DFT results

Ti2VFe3 (No. 164) by DFT (LDA) (remark: doubtful) -> density of electronic states g(E) within roughly 0.4 eV on either side of the Fermi level 0.809 states/eV per atom, spin polarisation of the electronic states near the Fermi level 22.78 %
SnSi4C5 (No. 156), neutral Cu at an interstitial site (Cu_i), 30-atom cell, chemical potentials of the pure elements by DFT (PBE) -> energy of formation 4.8 eV